Simulation summary

Task: estimate the PBE result for trigonal ScInGa2O6 [P-3m1].
Answer: minimum optical phonon frequency ω_min at the Γ point (imaginary modes negative) 92.56 cm^-1

Task: estimate the LDA result for monoclinic BaSeS [Cc].
Answer: minimum optical phonon frequency ω_min at the Γ point (imaginary modes negative) 57.05 cm^-1

Task: estimate the LDA result for gamma-triphosphorus pentanitride [Imm2] (under biaxial strain of -3.6% in the (001) plane).
Answer: minimum optical phonon frequency ω_min at the Γ point (imaginary modes negative) 278.6 cm^-1, direction-averaged optical dielectric constant 5.305 and orientationally averaged refractive index in the long-wavelength limit 2.303

Task: estimate the PET-OMat-S (machine-learned potential) result for trigonal K2PtC2 [P-3m1] (under biaxial strain of +4.5% in the (11-20) plane).
Answer: minimum optical phonon frequency ω_min at the Γ point (imaginary modes negative) 43.99 cm^-1